RbB2O3F (P3) / r²SCAN / formation energy: -2.7 eV/atom
Rb3La(O2)3 (P-62m) / HSE / formation energy: -1.3 eV/atom
KAg(CN)2 (R-3, #148) / r²SCAN / formation energy: -0.1 eV/atom; vs observed: KAg(CN)2 (P-31c): formation enthalpy -16.3 kJ/mol (298.15 K)
Ba2AcTaO6 (I4/m) / r²SCAN / formation energy: -3.3 eV/atom
Rb2AuAlC6 (Pmm2) / r²SCAN / formation energy: 0.2 eV/atom
CsGaSn2Te6 (P1, #1) / r2SCAN+rVV10 / formation energy: -0.5 eV/atom
titania(B) / GGA-PBE / formation energy: -3.1 eV/atom; vs observed: TiO2 (rutile, P42/mnm): formation enthalpy -944 kJ/mol (298 K)
α-stannous tungstate / r²SCAN / formation energy: -2.0 eV/atom; vs observed: SnWO4 (phase not stated): formation enthalpy -1163 kJ/mol, or -2.009 eV/atom (298 K)
α-zirconium nitride iodide (Pmmn, #59) / vdW-DF3-opt2 / formation energy: -1.5 eV/atom
Sm2Rh4InPb (P4/mmm) / GGA-PBE / formation energy: -0.6 eV/atom
ordered Mg0.375Cd0.625 (I4/mmm, #139) / r²SCAN / formation energy: -0.1 eV/atom
MnAu3 (I4/mmm, #139) / GGA-PBE / formation energy: -0.1 eV/atom
Ra2Ba3Br10 (Immm, #71) / r2SCAN+rVV10 / formation energy: -2.5 eV/atom
CaFe11O16 (P-4m2, #115) / HSE / formation energy: -1.8 eV/atom
Rb2NaMoCl6 (P-6m2, #187) / r²SCAN / formation energy: -1.8 eV/atom
γ-CuTi-type ZrAg / r²SCAN / formation energy: -0.1 eV/atom
LuSF (Cmcm, #63) / GGA-PBE / formation energy: -2.9 eV/atom
Ca2HfMoO6 (P21/c) / r2SCAN+U / formation energy: -3.2 eV/atom
K2NiP2 (Cmcm) / r²SCAN / formation energy: -0.4 eV/atom
Sr13Ni8O16(PO4)8 (C2/m) / r2SCAN+U / formation energy: -2.5 eV/atom
NbGeSb (P4/nmm, #129) / GGA-PBE / formation energy: -0.3 eV/atom
MnFeO3 (Cc, #9) / r²SCAN / formation energy: -1.9 eV/atom
Ti3Re3Si2B (P-6, #174) / r²SCAN / formation energy: -0.7 eV/atom
Lu2ReO5 (C2/m, #12) / r²SCAN / formation energy: -3.0 eV/atom